{"formula": "dehydrated a-SiO2 (strained, exposed Si sites, 1.4 free OH nm⁻²)", "case": "C atom (bonded to 3 H and C) of intact adsorbed EtOH, coverage 0.69 per nm²", "xc": "r²SCAN ΔSCF on r²SCAN+rVV10 geometries", "remark": "its lab check passed, but had no case like this; one small patch, and a learned potential made the glass; the surface is metastable, as it has a lower form", "C 1s binding energy (referenced to the vacuum level of the adsorbate-free surface, calibrated to one measured line) [eV]": 291.43}
{"formula": "Ru(0001), with a full layer of H in fcc hollows", "case": "C atom (in C4HF6; bonded to F and 2 C) of reacted hexafluorobutadiene (turned into C4HF6 (with H from the slab, on Ru)), coverage 0.99 per nm²", "xc": "PBEsol ΔSCF on r²SCAN+rVV10 geometries", "remark": "its lab check passed, but had no case like this; other products may be lower", "carbon 1s electron binding energy below the Fermi level after calibration against a single experimental peak [eV]": 286.65}